DFT results

InGaZnO4 in a low-density amorphous state at 4.75 g/cm³, O atom (neighbours Ga at 1.84 Å (which has 4 O), In at 2.12 Å (3 O), Zn at 2.13 Å (4 O), In at 2.21 Å (6 O); 3.18 Å from the defect) at an O vacancy holding one H (charge -1; as H on metal; the missing O was bonded to 3 In; nearest metals In at 1.7 Å, In at 1.7 Å, In at 2.2 Å, Zn at 3.1 Å and Zn at 3.3 Å) by r2SCAN ΔSCF (remark: not checked against measurements; a learned potential made the glass; it may ionize in a larger cell; metals trap two of the electrons, and in HSE06 such forms are almost never as stable as charge +1; without the cell's charged background, about 0.2 eV higher per unit of positive charge) -> O 1s core-level binding energy shift relative to the O average in the defect-free film -0.53 eV
amorphous oxide of In and Zn in the atomic ratio 1:1, O atom (neighbours Zn at 1.92 Å (which has 4 O), Zn at 2.01 Å (4 O), In at 2.22 Å (5 O), In at 2.27 Å (6 O)), quenched sample no. 7, free of defects by HSE06 ΔSCF on r2SCAN geometries (remark: not checked against measurements; a learned potential made the glass) -> O 1s core-level binding energy shift relative to the O average in the defect-free film -0.24 eV
monoclinic ZrO2 (P21/c), La on Zr's site next to interstitial H, charge -2, atom: O with 2 Zr at 1.99 to 2.12 Å, 1 La at 2.29 Å and 1 O at 2.44 Å, 2.3 Å from the defect by r2SCAN ΔSCF (remark: such values missed their lab check) -> O 1s core-level shift relative to the same site in the perfect crystal -0.85 eV, O 1s core-level binding energy shift relative to the average over O sites in the perfect crystal -1.07 eV, initial-state term of ΔE_B(O 1s) (defective minus perfect crystal, same site) -0.76 eV, screening contribution to the O 1s binding-energy shift with respect to the corresponding site in the pristine crystal -0.09 eV
bare Cu(111) surface, O atom (bonded to 3 Cu of the surface; one of 2 alike) of the adsorbed product of the step O2 → O* + O* (O2 dissociates at its O-O bond), 1.14 nm⁻² coverage by RPBE ΔSCF on r2SCAN+rVV10 geometries (remark: not checked against measurements; the product may have lower forms) -> E_B(O 1s) + Φ(adsorbate-free surface) − E_B(O 1s of O bonded to 2 H in gas-phase H2O) -6.17 eV
amorphous Al2O3 film on amorphous SiO2, O atom (bonded to 1 Si at 1.68 Å and 2 Al at 1.89 to 1.91 Å; 2.6 Å from the defect's centre; 0.2 Å into the amorphous SiO2 from the interface) at an O vacancy with added H (charge +1; 1.1 Å into the amorphous Al2O3 from the interface) in a stack by HSE06 ΔSCF (remark: atoms' shifts narrowly missed their lab check; one small model of the interface) -> change in the same atom's O 1s binding energy on introducing the defect 1.02 eV
amorphous Al2O3 film on amorphous InGa3Zn2O8, O atom (bonded to 1 H at 0.98 Å, 1 Ga at 1.85 Å and 1 Zn at 2.00 Å; bonded to the added H; 1.6 Å into the amorphous InGa3Zn2O8 from the interface) at a Ga vacancy with added H (charge 0; 1.5 Å into the amorphous InGa3Zn2O8 from the interface) in a stack by r2SCAN ΔSCF on HSE06 geometries (remark: atoms' shifts narrowly missed their lab check; one small model of the interface; includes a wider rearrangement of the stack; atoms move off their sites) -> O 1s chemical shift from the average binding energy in the bulk-like region of the amorphous InGa3Zn2O8 in the absence of the defect 1.82 eV
o-phase Hf0.5Zr0.5O2 with W(001) top and bottom electrodes, O atom (bonded to 2 W at 2.05 to 2.18 Å and 2 Hf at 2.14 to 2.21 Å; 3.9 Å from the defect's centre; 1.6 Å into the orthorhombic Hf0.5Zr0.5O2 from the electrode's outer plane that the polarization points towards) at F on O's site (2.1 Å into the orthorhombic Hf0.5Zr0.5O2 from the electrode's outer plane that the polarization points towards) in a stack by PBEsol ΔSCF on r2SCAN geometries (remark: atoms' shifts narrowly missed their lab check; one small model of the interface; the shift's zero is unsure by a few tenths of an eV) -> O 1s CLS referenced to the mean line 3 to 5.5 Å from the electrode in the orthorhombic Hf0.5Zr0.5O2 without the defect 0.20 eV, initial-state part of the O 1s shift (relative to the mean line 3 to 5.5 Å from the metal in the orthorhombic Hf0.5Zr0.5O2 without the defect) 0.75 eV, final-state (screening) part of the O 1s shift (relative to the mean line 3 to 5.5 Å from the metal in the orthorhombic Hf0.5Zr0.5O2 without the defect) -0.55 eV
hexagonal La2O3(0001) hydroxylated to 10.0 OH groups/nm², surface O atom (bonded to H and 2 La, and to Al of the adsorbate; 0.2 Å above the adsorbate-free surface's top heavy atom) beside the adsorbed product of the step O-H* + AlCl3 → O-AlCl2* + HCl, 0.83 nm⁻² coverage by PBEsol ΔSCF on r2SCAN+rVV10 geometries (remark: its lab check passed, but had no case like this; one of several forms of this termination; the surface is metastable, as it has a lower form; the substrate's O line converged slowly; the product may have lower forms; a little less sure, as it converged slowly) -> ΔE_B(O 1s) relative to the substrate line 3.43 eV
amorphous SiO2 with 4.1 F per nm², O atom (bonded to C and Hf, and to Si of the surface) of intact adsorbed Hf(OMe)4, coverage 0.69 per nm² by HSE06 ΔSCF on r2SCAN+rVV10 geometries (remark: not checked against measurements; one small patch, and a learned potential made the glass; the surface is metastable, as it has a lower form; at best metastable, as a reacted form is lower) -> O 1s binding energy shift relative to O bonded to C and Hf in gas-phase Hf(OMe)4 2.18 eV
amorphous indium gallium zinc oxide with an atomic ratio of In:Ga:Zn = 1:2:1, O atom (neighbours Ga at 1.85 Å (which has 4 O), Ga at 1.87 Å (4 O), Zn at 1.92 Å (3 O); 2.66 Å from the defect) at an O vacancy holding one H (charge +1; as H on metal; the missing O was bonded to 2 In, 1 Ga and 1 Zn; nearest metals Zn at 2.0 Å, In at 2.2 Å, In at 2.3 Å, Ga at 2.5 Å and In at 3.3 Å) by r2SCAN ΔSCF (remark: not checked against measurements; a learned potential made the glass; without the cell's charged background, about 0.2 eV higher per unit of positive charge) -> O 1s core-level binding energy shift relative to the O average in the defect-free film 0.36 eV
amorphous indium gallium zinc oxide with an atomic ratio of In:Ga:Zn = 3:2:1, O atom (of those within 4 Å) whose 1s level changes most at an O vacancy (charge +2) by HSE06 ΔSCF on r2SCAN geometries (remark: not checked against measurements; a learned potential made the glass; without the cell's charged background, about 0.2 eV higher per unit of positive charge; some sites aren't minima in HSE06; some sites include a lasting rearrangement of the glass) -> O 1s BE shift vs. the defect-free film's O mean (average of 36 sites) 0.41 eV, XPS binding-energy shift of O 1s from the oxygen average in the defect-free film (lowest value among 36 sites) -0.69 eV, O 1s binding energy minus its mean over O atoms in the defect-free film, highest of 36 sites 1.52 eV, O 1s core-level binding energy shift relative to the O average in the defect-free film, averaged over the 4 sites bonded to 2 In and 1 Ga 0.20 eV, mean O 1s core-level binding-energy shift over the 5 sites bonded to 2 In, 1 Ga and 1 Zn (relative to the O mean in the defect-free film) 0.64 eV, O 1s BE shift vs. the defect-free film's O mean (average of the 3 sites with 3 In as bonded neighbors) 0.18 eV
bare (001) surface of monoclinic HfO2, O atom (bonded to C, and to Hf of the surface) of intact adsorbed CO, 0.95 nm⁻² coverage by PBEsol ΔSCF on r2SCAN+rVV10 geometries (remark: not checked against measurements; the surface is metastable, as it has a lower form; a bond of the surface opens) -> O 1s binding energy shift relative to O bonded to C in gas-phase CO -4.69 eV